Computed values

- Mg5CdPt4Au2 in I4/mmm: r²SCAN+SOC formation energy per atom -0.7 eV atom⁻¹
- HfZrTi2S8 in P3m1: rev-vdW-DF2 (remark: doubtful: it includes the strain energy of another functional's geometry) formation energy per atom -1.6 eV atom⁻¹
- CsRbAl2S4 in C2: DFT-PBEsol formation energy per atom -1.3 eV atom⁻¹
- SrB2C2 in I4/mcm: PBEsol+D3 formation energy per atom -0.3 eV atom⁻¹
- Ge2Si in P-62m: DFT-HSE06 (remark: doubtful: it includes the strain energy of another functional's geometry) formation energy per atom 0.5 eV atom⁻¹
- HgZn3S2Te2 in R3m: optB88-vdW (remark: doubtful: it includes the strain energy of another functional's geometry) formation energy per atom -0.5 eV atom⁻¹
- Li2TeF6 in P-31m: DFT-r2SCAN formation energy per atom -2.6 eV atom⁻¹
- CaAlTaO5 in C2/c: DFT-PBEsol formation energy per atom -3.1 eV atom⁻¹
- LaAgCu4 in F-43m: PET-OMat-S (machine-learned potential) formation energy per atom -0.2 eV atom⁻¹
- Fr2ScInI6 in Fm-3m: PET-MAD-S 1.6 (machine-learned potential) formation energy per atom -1.5 eV atom⁻¹
- Au2Al3 in P-3m1: DFT-PBEsol formation energy per atom -0.4 eV atom⁻¹
- Cr6N in P-31m: DFT-HSE06 formation energy per atom 1.0 eV atom⁻¹